r²SCAN run on Sc2GeN in P63/mmc, no. 194 finished: density ρ = 4.78 g/cm³, energy relative to the most stable decomposition products = 100 meV atom⁻¹, cohesive energy of the solid = 5.62 eV atom⁻¹, total DOS at the Fermi energy = 0.27 per eV per atom
r²SCAN run on Mg6SbPN2 in Fm-3m, no. 225 finished: density ρ = 3.53 g/cm³, energy relative to the most stable decomposition products = 25 meV atom⁻¹, cohesive energy of the solid = 3.38 eV atom⁻¹
r²SCAN run on PrRuGe2 in Cmcm, no. 63, (131) surface finished: surface energy γ = 1.03 J m⁻²
r2SCAN+rVV10 run on LiHgGaGeP4 in I-4, no. 82 finished: magnetization M = 0.00 μB per atom